When polar orthorhombic (Pca21) Hf0.5Zr0.5O2 with Ba on 3.12% of the cation sites and compensating vacancies on 1.56% of the O sites ((001) film at +1% biaxial strain, one quasi-random Zr16Hf15BaO63 cell, single domain, axis 1 the long one and 3 along the polarization as counted from fluorite) is calculated with LDA (remark: not checked against measurements), the piezoelectric constant d33,f of a clamped film (along its normal) is -5.43 pm/V.

When wurtzite GaN doped with 33.3% In on the cation sites ((0001) film at 0% biaxial strain, one quasi-random Ga32In16N48 cell, single domain) is calculated with r2SCAN+rVV10 (remark: this method missed its lab check), the piezoelectric constant d33,f of a clamped film (along its normal) is 2.99 pm/V.

When wurtzite AlN with Mg on 8.33% of the cation sites and Si on 8.33% of the cation sites ((0001) film at -3% biaxial strain, one quasi-random Al40Mg4Si4N48 cell, single domain) is calculated with r²SCAN (remark: the same calculation in r2SCAN+rVV10 missed its lab check), the piezoelectric constant d33,f of a clamped film (along its normal) is 2.10 pm/V.

When wurtzite ZnO doped with 8.33% Ca on the cation sites ((0001) film at 0% biaxial strain, one quasi-random Zn44Ca4O48 cell, single domain) is calculated with r2SCAN+rVV10 (remark: this method missed its lab check), the piezoelectric constant d33,f of a clamped film (along its normal) is 8.12 pm/V.

When wurtzite Al0.67Sc0.33N with Ga on 8.33% of the cation sites ((0001) film at +3% biaxial strain, one quasi-random Al28Sc16Ga4N48 cell, single domain) is calculated with r2SCAN+rVV10 (remark: this method missed its lab check), the piezoelectric constant d33,f of a clamped film (along its normal) is 24.66 pm/V.

When wurtzite AlN with Zn on 8.33% of the cation sites and Zr on 8.33% of the cation sites ((0001) film at -1% biaxial strain, one quasi-random Al40Zn4Zr4N48 cell, single domain) is calculated with GGA-PBEsol (remark: the same calculation in r2SCAN+rVV10 missed its lab check), the piezoelectric constant d33,f of a clamped film (along its normal) is 5.15 pm/V.

We ran LDA on Si-substituted Pca2₁ Hf0.5Zr0.5O2, 6.25% of cation sites ((111) film at -1% biaxial strain, one quasi-random Hf15Zr15Si2O64 cell, single domain, axis 1 the long one and 3 along the polarization as counted from fluorite) (remark: not checked against measurements) and found that its piezoelectric constant d33,f of a clamped film (along its normal) is -2.81 pm/V.

When wurtzite GaN co-doped with Ca (8.33% of cation sites) and Hf (8.33% of cation sites) ((0001) film at -2% biaxial strain, one quasi-random Ga40Ca4Hf4N48 cell, single domain) is calculated with r2SCAN+rVV10 (remark: this method missed its lab check), the piezoelectric constant d33,f of a clamped film (along its normal) is 2.19 pm/V.